When the neutral point defect B_i in LaAu (Cmcm, No. 63) (under -0.5% of biaxial strain in the (001) plane, 24-atom cell, La-rich) is calculated with r2SCAN meta-GGA, the defect formation enthalpy ΔHf is 1.19 eV.
When FeB-type titanium monosilicide (Pnma, No. 62) is calculated with DFT (PBE), the V/N is 14.9 Å3/atom.
We ran HSE06@PBE on the (001) surface plane of cassiterite (tin(IV) oxide) (8.0 Å film) and found that its CBM depth below vacuum is 5.70 eV. As measured, SnO2 (rutile, P42/mnm) has an electron affinity of 4.5 eV (approximate, from conduction band minimum versus vacuum).
We ran DFT (PBEsol) on lutetium chromite(100) (Pnma, No. 62) (5.5 Å film) (remark: not the ground state) and found that its surface energy γ is 1.65 J m⁻².
When the point defect Al_W (site 1 of 3) in TaW3S4Se4 (P3m1, No. 156) (1 in 9) is calculated with PBE+D3(BJ), the DOS within ~0.4 eV of EF is 0.335 states/eV per atom.
When a neutral Br-on-Cl antisite (site 2 of 2) in a sheet of Zr4N4Cl3Br (36-atom cell, from the pure elements) is calculated with r2SCAN meta-GGA, the defect formation enthalpy ΔHf is 0.43 eV.
When the (10-10) surface of Ti2InN3 (P-3m1) (8.0 Å film) is calculated with DFT (PBEsol), the mean nearest-neighbor separation is 1.930 Å, the slab thickness between the outermost nuclei is 7.499 Å and the shortest nearest-neighbor distance is 1.791 Å.
We ran r2SCAN meta-GGA on Zr3Si3N8 (Pm, No. 6) (remark: doubtful) and found that its orientationally averaged effective hole mass (harmonic average) is 1.494 m_0.